Computed values

Calculations on the band of the antisymmetric deformation of CH3 bonded to N (12 modes per cell) at the reacting site after the step Ge-O-H* + Hf(NMe2)4 → Ge-O-Hf(NMe2)3* + HNMe2 (earlier: GeCl4 binds at O-H and loses Cl as HCl, then H2O replaces the grafted group's Cl with OH, releasing HCl (three times)) on α-cristobalite SiO<sub>2</sub>(101) surface with 4.9 single silanol groups per nm² (1.6 nm² per periodic cell) with rev-vdW-DF2 (remark: such values missed their lab check in r2SCAN+rVV10; the product may have lower forms) yield an intensity-weighted band centre (harmonic) of 1436 cm-1.

Calculations on the band of the symmetric N-H stretch of hydrogen-bonded NH2 bonded to Si (mixed with the N-H stretch of weakly hydrogen-bonded NH bonded to two Si; one mode per cell) at the reacting site after the step N-H* + N-Hf(NH2)3* → (N)2Hf(NH2)2* + NH3 (earlier: HfCl4 binds at N-H and loses Cl as HCl, then NH3 replaces the grafted group's Cl with NH2, releasing HCl (three times)) on (0001) surface of β-Si<sub>3</sub>N<sub>4</sub> bearing 6.0 NH<sub>2</sub> and 6.0 NH per square nanometer (1.5 nm² per periodic cell) with rev-vdW-DF2 (remark: such values missed their lab check in r2SCAN+rVV10; the product may have lower forms) yield a harmonic vibrational frequency of 3311 cm-1.

With GGA-PBEsol, we obtain for the band of the bend of OH bonded to Ga and In (mixed with the bend of OH bonded to two Zn; the 3rd highest in wavenumber of 4 such; one mode per cell) at the reacting site before the step O-H* + O-WF5* → (O)2WF4* + HF (earlier: WF6 binds at O-H and loses F as HF) on amorphous InGaZnO<sub>4</sub> with 6.9 OH/nm² (1.2 nm² per periodic cell) (remark: such values missed their lab check in r2SCAN+rVV10; one small patch, and a learned potential made the glass) a harmonic vibrational frequency of 887 cm-1.

With r²SCAN+rVV10, we obtain for the band of the Si-O stretch of OH bonded to Si (mixed with the motion of the slab's own bonds; bend of OH bonded to Si; 7 modes per cell) at the reacting site after the step O-H* + MoO2Cl2 → O-MoO2Cl* + HCl on 4H-SiC(0001):OH (1 OH per top Si) (1.0 nm² per periodic cell) (remark: an idealized termination; the product may have lower forms) an intensity-weighted band centre (harmonic) of 882 cm-1 and a harmonic frequency with H replaced by D of 844 cm-1.

Calculations on the band of the bend of CH bonded to two C and two Mo (mixed with the C-C stretch of CH bonded to two C and two Mo; C-C stretch of CH bonded to two C and Mo; the 5th highest in wavenumber of 7 such; one mode per cell) at the reacting site before the step C5H5* + H* → CpH (earlier: CpH dissociates at a bond to H) on Mo(110) (clean) (1.1 nm² per periodic cell) with r²SCAN+rVV10 (remark: such values missed their lab check in r2SCAN+rVV10) yield a harmonic vibrational frequency of 993 cm-1.

With GGA-PBEsol, we obtain for the band of the symmetric Ru-Mo stretch of Mo bonded to two Cl and four Ru (mixed with the symmetric Mo-Cl stretch of Cl bonded to Mo and Ru; one mode per cell) at the reacting site after the step MoCl3* → MoCl2* + Cl* (earlier: MoCl5 dissociates at its bond to Cl, then the fragment gives Cl to the face) on Ru(0001) (clean) (1.0 nm² per periodic cell) (remark: such values missed their lab check in r2SCAN+rVV10; other bonds also changed, which the equation doesn't show; the product may have lower forms) a harmonic vibrational frequency of 315 cm-1.

Calculations on C on As's site next to a vacancy of As in zinc-blende GaAs (F-43m) (charge +2, Cs symmetry, local vibrational mode: the highest of 3, mainly a stretch of Ga-C) with RPBE at r²SCAN's lattice yield an ω<sub>harm</sub> (64-site cell, 1 k-point) of 632 cm-1.

With r²SCAN+rVV10, we obtain for the band of the Si-H stretch of SiH bonded to three Si (mixed with the Ge-H stretch of GeH3 bonded to Si; 3 modes per cell) at the reacting site after the step Ge2H6(g) → GeH3* + GeH3* (at two bonded surface atoms (bare Si and bare Ge)) on otherwise hydrogen-terminated Si(110) surface (1.3 nm² per periodic cell) (remark: the product may have lower forms) an intensity-weighted band centre (harmonic) of 2155 cm-1, a 0→1 transition wavenumber (Morse oscillator estimate) of 2077 cm-1 and a harmonic frequency with H replaced by D of 1543 cm-1.

With r²SCAN+rVV10, we obtain for the band of the antisymmetric N-C stretch of CH3 bonded to N (mixed with the rock of CH3 bonded to N; the higher in wavenumber of 2 such; one mode per cell) at the reacting site after the step SiMe3* → SiMe2* + Me* (earlier: SiMe3(NMe2) dissociates at its bond to NMe2) on bare Ir(111) (1.0 nm² cell) (remark: such values missed their lab check in r2SCAN+rVV10; the product may have lower forms) a harmonic vibrational frequency of 1136 cm-1.